Y3CuGeS7 (No. 173), Cl_S (site 2 of 3), 1 in 28; DFT (r2SCAN); substitution energy E_sub 0.60 eV
HfZn3Ga3 (No. 166), Cd_Ga, 1 in 12; hybrid DFT (HSE06); density of states within about 0.4 eV of the Fermi energy 0.261 states/eV per atom
Fr2SbAs2 (No. 12); DFT (PBEsol); E_f -0.33 eV/atom
HfTa2WC4 (P2/m); DFT (r2SCAN); average distance between Ta and its 6 nearest neighbours 2.239 Å; average distance between Hf and its 6 nearest neighbours 2.266 Å
InGa2AlAs4 (Pmm2), Fe substituting for Ga (site 1 of 2), 1 in 8; r2SCAN+rVV10; total magnetic moment per cell 5 μ_B; largest atomic spin magnetic moment 3.596 μ_B
LaNiCu2 (No. 160), (11-20)-oriented surface, 8.2 Å film; DFT (PBEsol); surface formation energy 1.43 J m-2
PdZn5 (No. 38), (010)-oriented surface, 5.6 Å film; DFT (PBEsol); work function φ 4.47 eV
β-zirconium monosilicide (No. 63), Pb_Si, 1 in 12; DFT (r2SCAN); substitution energy E_sub 2.58 eV
Hf3Si2 (No. 127), (100)-oriented surface, 10.5 Å film; SevenNet-0 (machine-learned potential); surface formation energy 2.36 J m-2
Ta2NbC3 (No. 164); DFT (r2SCAN); density of states within about 0.4 eV of the Fermi energy 0.300 states/eV per atom
ScPtGe (No. 62), Au_Pt, 1 in 8; DFT (r2SCAN); substitution energy E_sub 1.17 eV
MgRhF6 (R-3), Bi substituting for Rh, 1 in 4; hybrid DFT (HSE06) (remark: doubtful: it includes the strain energy of another functional's geometry); substitution energy E_sub -1.37 eV
heazlewoodite (trinickel disulfide), (0001)-oriented surface, 9.3 Å film; DFT (PBEsol); work function φ 5.34 eV
WMo3Se4Te4 (No. 8), atomically thin sheet, 1 layer; HSE06+D3 (remark: doubtful); E_vac − E_CBM 3.99 eV
DyAgTe2 (No. 113); PET-OMat-S (machine-learned potential); volume 29.8 Å^3/atom
permingeatite (Cu3SbSe4), As_Cu (site 1 of 2), 1 in 12; DFT (r2SCAN); density of states within about 0.4 eV of the Fermi energy 0.386 states/eV per atom